Calculated properties

HSE12s predicts that Li2BaSiSTeSe2 [Cm, #8] (remark: doubtful: it includes the strain energy of another functional's geometry) has a ΔE_mix vs. Cm Li2BaSiSSe3 and Cm Li2BaSiSTe3 of 6.641 meV/atom.